First-principles data

Calculations on tetragonal KP₂Rh₂ (#139) with r²SCAN, with a core hole yield a site-averaged rhodium 3d5/2 XPS binding energy calculated with a core hole of 308.16 eV and a site-to-site spread in Rh 3d5/2 binding energy (max − min) of 0.00 eV. With GGA-PBEsol, we obtain for trigonal Ir₂NaO₆ (#162) a net magnetic moment μ of 0.00 μB per atom. With r²SCAN, we obtain for tetragonal AlBe₂Re₃ (#123) a crystallographic density Dx of 13.53 g/cm3, a ΔE vs. competing phases of 435 meV/atom, an atomisation energy per atom of 5.56 eV/atom and a Fermi-level density of states of 0.68 per eV per atom. With r²SCAN+rVV10, we obtain for NaBP2O7 (Aem2) a lowest zone-centre optical mode frequency of 78 cm^-1 and a max. Gamma-point phonon frequency (incl. LO/TO splitting) of 1323 cm^-1. With r²SCAN, we obtain for Ba2Si3O8 (P21/c) a thermal-conductivity-weighted median phonon mean free path at 300 K from r2SCAN BTE calculations of 9.8 nm and a four-phonon contribution to the total scattering rate of heat-carrying phonons at 300 K (BTE, r2SCAN) of 15 %. With a calculation of effective masses (r²SCAN on HSE06's structure, without spin-orbit coupling), we obtain for Rb4ZnSbCl3 (Pmn21) an effective hole mass mh* along the direction of smallest mass of 0.11 m_0, a vertical energy spacing from the valence band edge to the next band below of 0.73 eV, a minimum energy separation to the next conduction band for states near the CBM of 0.18 eV, a smallest energy separation to the next band among states near the valence band maximum of 0.62 eV, an abs(Ec↑ − Ec↓) of 0.00 eV and an energy separation between the VBM and the opposite-spin valence band edge of 0.00 eV. With r²SCAN+rVV10, we obtain for orthorhombic S₃TiTl₂ (#63) a cell volume per atom of 25.6 A^3/atom. With a fit to the RPA's screening (on r²SCAN's bands), we obtain for rhombohedral Ba₂GeO₁₂Sr₂Ti₃ (#166) a screening parameter of 1.44 Å⁻¹. In experiments on In2O3 (bixbyite, Ia-3), the optical gap is 3.71 eV. Calculations on corundum-type indium(III) oxide with HSE yield a computed lowest direct bandgap of 2.74 eV. With r²SCAN+rVV10, we obtain for orthorhombic CsPbSb (#44) a Debye-averaged speed of sound of 1.30 km/s, a highest acoustic velocity v_max over all propagation directions of 2.18 km/s, a slowest speed of sound in any crystal direction of 1.01 km/s, a longitudinal acoustic impedance of the polycrystalline aggregate of 12.6 MRayl and a Cahill's glass limit of the phonon thermal conductivity at 300 K of 0.20 W/mK. With r²SCAN, we obtain for cubic BaCsSn₄ (#216) a net magnetic moment μ of 0.00 μB per atom. Calculations on Li2NiCoO4 (P2/c) with r²SCAN+U yield a cell volume per atom of 8.2 A^3/atom. Calculations on tetragonal bismuth oxyselenide (#139) with r²SCAN yield a net magnetic moment μ of 0.00 μB per atom. Calculations on cubic AsBF₇Rb (#198) with r²SCAN yield a cell volume per atom of 16.3 A^3/atom. Calculations on CsNa2MgP (P4/nmm) with r²SCAN+rVV10 yield an E_f of -0.42 eV/atom. Calculations on triclinic CaO₂Se (#2) with optB86b-vdW yield a cell volume per atom of 16.6 A^3/atom. Calculations on Li2SiAs2 (I-42d) with HSE yield a computed lowest direct bandgap of 1.91 eV. With HSE, we obtain for monoclinic ClH₂LaS₂ (#11) a computed lowest direct bandgap of 3.77 eV. Calculations on hexagonal P₂TiW (#194) (wavelength: 633, thickness: 10) with PBEsol, from the optical spectrum yield an ωp,intra of 2.73 eV. Calculations on orthorhombic BaO₂Pd (#63) with Boltzmann equation in r²SCAN yield an average κL at 300 K (BTE, r2SCAN) of 7.12 W/mK. With GGA-PBE, we obtain for hexagonal Ba₄CdSi₆ (#187) a smallest principal plasma frequency of 1.65 eV, a maximum plasma frequency over all directions of 2.33 eV, a root mean square Fermi velocity of 3.34 10⁵ m/s, a ρλ figure of merit of 47.6 10⁻¹⁶ Ω m², a best-axis ρλ product of 31.4 10⁻¹⁶ Ω m² and a ρλ figure of merit along the least favorable axis of 64.2 10⁻¹⁶ Ω m². With r²SCAN+D4, we obtain for tetragonal ordered Ga₀.₅Al₀.₅Cl₂ (#88) a computed electronic band gap of 4.66 eV. Calculations on Ba3Rh4Ge4 (I-43m) with GGA-PBEsol yield an E_f of -0.67 eV/atom. With DD-r²SCANH with spin-orbit coupling, we obtain for rhombohedral GaO₆Rh₃ (#146) a computed electronic band gap of 2.37 eV. Calculations on tetragonal MoO₈Y₂Zr (#125) with HSE yield a net magnetic moment μ of 0.00 μB per atom. With HSE, we obtain for orthorhombic cuprous sulfide (#63) a net magnetic moment μ of 0.00 μB per atom. In the lab, InCl (Cmcm) shows a density of 4.18 g/cm³ (red form). With HSE06+D3, we obtain for InCl (Cmcm) a computed lowest direct bandgap of 1.61 eV, a crystallographic density Dx of 4.45 g/cm3 and a ΔE vs. competing phases of 49 meV/atom. With r²SCAN+rVV10, from the optical spectrum, we obtain for Y2C2S (C2/m) an ωp,intra of 4.73 eV. Calculations on rhombohedral magnesium dichromate (#148) with HSE yield a computed electronic band gap of 3.98 eV. Calculations on CaLa3Si8 (P-4m2) with r²SCAN+rVV10 yield a cell volume per atom of 21.4 A^3/atom. With Boltzmann equation in PET-OMAD, on a structure that the potential relaxed and DFT didn't, we obtain for orthorhombic Cs₃InSb₂ (#72) (temperature: 300) an average κL at 300 K (MLIP, BTE) of 0.34 W/mK, a lattice thermal conductivity (LTC) along the highest-LTC direction, MLFF-based BTE, 300 K of 0.42 W/mK, a smallest eigenvalue of κ_lat (ML potential, phonon BTE, T = 300 K) of 0.23 W/mK, a κL,max/κL,min at 300 K (MLIP, BTE) of 1.80, a Tr(κL)/3 of the isotope-pure crystal at 300 K from the phonon Boltzmann equation with an ML interatomic potential of 0.34 W/mK and an average fractional linewidth Γ/ω at T = 300 K from the phonon BTE with an ML potential of 4.8 %. Calculations on orthorhombic B₆Lu₂Ni₃ (#65) with PET-OMat, quasi-harmonic to first order, on a structure that the potential relaxed and DFT didn't yield a MLIP-predicted c-axis CTE at 300 K of 14.0 10⁻⁶/K.